We ran r2SCAN on a single additional Rh atom in hexagonal tantalum nitride in P-62m (in a N site, the original N pushed off it) and found that its q_Bader(Rh) is -0.98 e, its local magnetic moment on Rh is 0 Bohr magnetons, its relaxation volume is 19.8 Å^3, its shortest Rh-N interatomic distance is 2.12 Å and its shortest Rh-Ta interatomic distance is 2.30 Å.